| crystal | symmetry | functional | volume [Å³/atom] |
|---|---|---|---|
| InGaP2 | Pmn21 | PET-OMAD-S+D3(BJ) (machine-learned potential) | 22.0 |